α-cristobalite SiO2(101) with 2.4 OSiMe3 and 2.4 OH per nm², surface C atom (bonded to 3 H, and to N of the adsorbate; 5.4 Å above the adsorbate-free surface's top heavy atom) beside reacted Sn(NMe2)4 (split into C4H12N2Sn (with no bond to the surface), C2H6N (on Si) and C3H9N (with CH3 from the slab, with no bond to the surface)), coverage 0.61 per nm²
functional: r2SCAN ΔSCF on r2SCAN+rVV10 geometries
remark: its lab check passed, but had no case like this; one of several forms of this termination; other products may be lower
E_B(C 1s) (adsorbate-free surface E_vac = 0, calibrated to one experimental line): 290.79 eV